[r2SCAN ΔSCF on r2SCAN+rVV10 geometries] clean RuAl(110) slab, surface Ru atom (bonded to 6 Al and 4 Ru, and to Si and I of the adsorbate; 0.2 Å above the adsorbate-free surface's top heavy atom) beside reacted SiH2I2 (split into SiH (on Ru), H (on Ru), I (on Ru) and I (on Al and Ru)), surface coverage 1.00 nm⁻² (remark: its lab check passed, but had no case like this; other products may be lower): ΔBE(Ru 3d5/2) vs. the substrate peak = 0.42 eV, Ru 3d5/2 core-level shift excluding final-state screening, relative to the same line of the substrate = 0.38 eV, final-state relaxation term in BE(Ru 3d5/2) − BE(substrate Ru 3d5/2) = 0.04 eV